amorphous indium-gallium oxide (2:1 In:Ga), In atom (bonded to 6 O; 2.54 Å from the defect) at interstitial H (charge +1; as a hydroxyl; nearest metals In at 2.5 Å, In at 2.5 Å, In at 2.6 Å, In at 2.9 Å and Ga at 3.0 Å) / HSE06 on r2SCAN geometries (remark: such values missed their lab check, which had only other elements; a learned potential made the glass) / ¹¹⁵In quadrupole coupling C_Q (eQV_zz/h) -167 MHz
amorphous indium-zinc oxide (5:1 In:Zn), In atom (bonded to 6 O; 3.83 Å from the defect) at interstitial H (charge -1; as H on metal; nearest metals In at 1.9 Å, In at 2.0 Å, Zn at 2.7 Å, In at 3.2 Å and In at 3.4 Å) / HSE06 on r2SCAN geometries (remark: such values missed their lab check, which had only other elements; a learned potential made the glass; usually not the lowest form at this charge; the sign means little, as η is near 1) / ¹¹⁵In quadrupole coupling C_Q (eQV_zz/h) -80 MHz
amorphous In-Ga-Zn oxide (In:Ga:Zn = 10:1:1), In atom (bonded to 5 O; 3.47 Å from the defect) at an O vacancy (charge +2; the missing O was bonded to 2 In and 1 Zn; nearest metals Zn at 1.7 Å, In at 2.5 Å, In at 2.6 Å, In at 3.4 Å and In at 3.5 Å) / LAK on r2SCAN geometries (remark: such values missed their lab check, which had only other elements; a learned potential made the glass; the sign means little, as η is near 1) / ¹¹⁵In quadrupole coupling C_Q (eQV_zz/h) 101 MHz
amorphous indium-gallium oxide (3:1 In:Ga), In atom (bonded to 6 O at 2.09 to 2.24 Å), pristine structure from quench run 8 / HSE06 on r2SCAN geometries (remark: such values missed their lab check, which had only other elements; a learned potential made the glass) / ¹¹⁵In quadrupole coupling C_Q (eQV_zz/h) -171 MHz
amorphous phase of In-Ga-Zn-O with 3:2:1 cation stoichiometry, In atom (bonded to 6 O; 3.70 Å from the defect) at an O vacancy holding one H (charge +1; as H on metal; the missing O was bonded to 1 In, 1 Ga and 2 Zn; nearest metals Ga at 1.9 Å, Zn at 2.3 Å, In at 2.5 Å, Zn at 2.6 Å and Ga at 3.2 Å) / r2SCAN (remark: such values missed their lab check, which had only other elements; a learned potential made the glass; includes a lasting rearrangement of the glass) / ¹¹⁵In quadrupole coupling C_Q (eQV_zz/h) 290 MHz / asymmetry ηQ of the quadrupole coupling tensor 0.38
amorphous phase of In-Ga-Zn-O with 4:1:1 cation stoichiometry, In atom (bonded to 6 O; 2.60 Å from the defect) at interstitial H (charge +1; as a hydroxyl; nearest metals In at 2.5 Å, In at 2.6 Å, In at 2.6 Å, In at 2.7 Å and Ga at 2.8 Å) / LAK on r2SCAN geometries (remark: such values missed their lab check, which had only other elements; a learned potential made the glass) / ¹¹⁵In quadrupole coupling C_Q (eQV_zz/h) -71 MHz
In2O3 with an amorphous structure, In atom (bonded to 5 O; 3.75 Å from the defect) at interstitial H (charge +1; as a hydroxyl; nearest metals In at 2.6 Å, In at 2.7 Å, In at 2.7 Å, In at 2.9 Å and In at 2.9 Å) / r2SCAN (remark: such values missed their lab check, which had only other elements; a learned potential made the glass) / ¹¹⁵In quadrupole coupling C_Q (eQV_zz/h) -237 MHz / asymmetry ηQ of the quadrupole coupling tensor 0.56
amorphous indium-zinc oxide (2:1 In:Zn), In atom (bonded to 4 O; to 5 O without the defect; 3.18 Å from the defect) at interstitial H (charge -1; as a hydroxyl; nearest metals Zn at 2.4 Å, In at 2.5 Å, Zn at 2.6 Å, In at 2.8 Å and In at 3.1 Å) / r2SCAN (remark: such values missed their lab check, which had only other elements; a learned potential made the glass; metals trap two of the electrons, and in HSE06 such forms are almost never as stable as charge +1; includes a lasting rearrangement of the glass) / ¹¹⁵In quadrupole coupling C_Q (eQV_zz/h) -192 MHz / asymmetry ηQ of the quadrupole coupling tensor 0.46